DFT results

Q: What does PBEsol+U+V (U and V by linear response) give for MgNiO2 in C2/m (element: Ni)?
A: The PBEsol+U+V max. site moment is 1.69 μB.

Task: estimate the PBEsol+U+V (U and V by linear response) result for Br$_{12}$Mn$_{3}$W$_{2}$ in C2/m (element: W).
Answer: PBEsol+U+V max. site moment 4.57 μB